Calculations on MnGe3Br8 (No. 166) with HSE06 yield a calculated electronic band gap of 3.2 eV.
Calculations on Sr3Cu2Ga4 (No. 12) with r2SCAN yield a single-crystal elastic constant C44 of 27.5 GPa, a single-crystal elastic constant C55 of 19.1 GPa, a single-crystal elastic constant C66 of 29.1 GPa, a single-crystal elastic constant C15 of 1.3 GPa, a single-crystal elastic constant C25 of -12.3 GPa and a single-crystal elastic constant C35 of 6.7 GPa.
Calculations on FrAcO2 (No. 194) with r2SCAN yield a conduction-band effective mass of 0.34 m₀.
With r²SCAN with spin–orbit coupling, we obtain for Cs4Mg3F10 (No. 64) a SOC-induced valence-band spin splitting of 0.00 meV, a valence-band linear Rashba/Dresselhaus spin-splitting coefficient of 0.00 eV Å, an energy separation of the spin-split conduction bands of 0.00 meV and a SOC-induced spin-splitting parameter α (conduction band) of 0.00 eV Å.